Simulation summary

Crystal	Symmetry	Case	Method	Remark	Result
wurtzite zinc monoxide	P63mc, hexagonal	zinc-site vanadium, ground-state configuration in each charge state	r2SCAN	not checked against measurements	relaxation volume in charge state +2 with the Fermi level at the valence band maximum 6.9 Å³; ΔV_rel (q = +2, EF = EC) 10.2 Å³; strain derivative of the defect formation energy, dE_f/dε, for biaxial tension in the (001) plane, q = +2, EF at the VBM -100 meV/%; strain derivative of the defect formation energy for uniaxial stress along [100] (tensile strain positive), charge state +2, EF at the VBM, minimum over defect orientations -29 meV/%; max ∂E_form/∂ε for [100] uniaxial stress, tension positive, maximum taken over orientations, charge state q = +2, εF = VBM -20 meV/%
monoclinic hafnium(IV) oxide	P21/c, monoclinic	niobium-barium pair (NbHf–BaHf), ground-state configuration in each charge state	r2SCAN	the pair may not be bound; not checked against measurements	relaxation volume in charge state -3 with the Fermi level at the valence band maximum 22.5 Å³; ΔV_rel (q = -3, EF = EC) 19.9 Å³